Task: estimate the vdW-DF result for the (101) surface of Au5Zn4Ge (gold zinc germanide) in P4/mmm (6.3 Å thick layer).
Answer: work function 4.5 eV

Task: estimate the HSE06 result for the (010) surface of HfPdSb (hafnium palladium antimonide) in Pnma (10.9 Å thick layer).
Answer: work function 4.2 eV